1. dissociation of adsorbed NH$_3$ into adsorbed NH$_2$ and H on CH$_2$CHCHCH$_2$-precovered Mo(110) (1.8 CH$_2$CHCHCH$_2$ per nm²), surface cell area 1.12 nm²: rev-vdW-DF2 (remark: this method missed its lab check on clean surfaces' barriers; the layer has a lower arrangement that the search missed; any barrier to entering the layer is left out) apparent activation energy relative to the gas-phase reactant -0.24 eV
2. reaction Rh(cod)(Cp)* → Rh(cyclo[CCH2CH2CHCHCH2CH2CH])(Cp)* + H* on Rh(211) precovered with 1.1 (Cp) per nm², 1.78 nm² cell, cod: 1,5-cyclooctadiene: optB88-vdW//rev-vdW-DF2 (remark: the same calculation in rev-vdW-DF2 missed its lab check on clean surfaces' barriers) apparent activation energy relative to the gas-phase reactant -1.68 eV, TS energy shift, covered minus clean surface, gas-referenced 0.97 eV
3. HCOOH* → HCOO* + H* step on ruthenium(0001) carrying 3.1 preadsorbed N,N'-dimethylacetamidinate (Me-amd) ligands per nm², 1.59 nm² cell, Me-amd: N,N'-dimethylacetamidinate: RPBE//rev-vdW-DF2 (remark: any barrier to entering the layer is left out) apparent activation energy relative to the gas-phase reactant 1.08 eV
4. CH$_3$OH* → CH$_3$O* + H* step on the (211) facet of Ir precovered with 1.6 hfac per nm², 1.82 nm² cell, hfac: hexafluoroacetylacetonate: RPBE//rev-vdW-DF2 (remark: any barrier to entering the layer is left out) apparent activation energy relative to the gas-phase reactant 0.02 eV